Simulation summary

Formula & Space group & Method & Remark & Formation enthalpy [eV atom⁻¹] \\
\hline
CsIn$_{4}$Se$_{3}$ & P4/mmm & RPBE & doubtful: it includes the strain energy of another functional's geometry & -0.32 \\